First-principles data

Crystal & Method & Shortest bond from adsorbate Al to surface Ir [Å] & Shortest bond from adsorbate Al to surface Al [Å] & Shortest bond from adsorbate C to surface Ir [Å] & Al-C bond length within the adsorbate [Å] & Longest C-C bond length within the adsorbate [Å] & Al-Cl bond length within the adsorbate [Å] \\
\hline
adsorbed Al(CH$_2$CHCH$_2$)Cl on Al/Ir-terminated IrAl(110) & rev-vdW-DF2 & 2.52 & 2.65 & 2.20 & 2.09 & 1.51 & 2.14 \\